Simulation summary

orthorhombic Mn₃Ni₄Ge₄ in Immm / DFT (r2SCAN) / mean atoms-in-molecules (AIM) basin volume for Mn: 12.0 Å³ / mean atoms-in-molecules (AIM) basin volume for Ni: 12.4 Å³ / mean atoms-in-molecules (AIM) basin volume for Ge: 16.3 Å³